SrPt3Si2 (10-10) (P63/mmc, no. 194), film 10.9 angstroms in thickness / SevenNet-0 (machine-learned potential) / specific surface energy: 1.26 J m⁻²
fcc PuH2, lanthanum substituting for plutonium, 1 out of 8 / r2SCAN (remark: not the ground state) / density of electronic states g(E) within roughly 0.4 eV on either side of the Fermi level: 0.762 states/eV per atom / spin polarization near the Fermi level: 65.74 % / net spin magnetic moment per cell: 37.34 μ_B / largest local spin magnetic moment μ_spin: 5.283 μ_B
Ca4O3F2 (110) (C2/m, no. 12), film 12.6 angstroms in thickness / HSE03 / valence band maximum below the vacuum level: 4.61 eV
TaNb3Mn2Ru6 (I4mm, no. 107) / r2SCAN / ΔHf: -0.36 eV/atom
Ti4TaAl5 (110) (P2/m, no. 10), film 10.3 angstroms in thickness / r2SCAN / WF: 3.79 eV
Co2NiCu (I-4m2), (100) surface, 5.3 Å film / HSE06 / density of electronic states g(E) within roughly 0.2 eV on either side of the Fermi level: 0.219 states/eV per atom / largest local spin magnetic moment μ_spin: 2.308 μ_B
Li2MnTeO6 (C2, no. 5), neutral tellurium on the lithium site (6-fold site), supercell of 30 atoms / HSE06 / calculated ε(lowest unoccupied) − ε(highest occupied): 2.067 eV / net spin magnetic moment per cell: 10 μ_B / largest local spin magnetic moment μ_spin: 3.419 μ_B
ZrNiSi (Pnma, no. 62) / LDA / density of electronic states g(E) within roughly 0.4 eV on either side of the Fermi level: 0.489 states/eV per atom
Ta2AsP (Cm, no. 8) / PBEsol / volume: 16.3 Å^3/atom
Y2Se3 (C2/c) / WC / hole effective mass mh* harmonically averaged over directions: 0.432 mₑ
Zn2ZrGe2 (100) (Cmcm, no. 63), film 7.6 angstroms in thickness / r2SCAN / WF: 4.58 eV
LaNi2Ga (10-10) (P63/mmc, no. 194), film 3.6 angstroms in thickness / r2SCAN / density of electronic states g(E) within roughly 0.2 eV on either side of the Fermi level: 0.796 states/eV per atom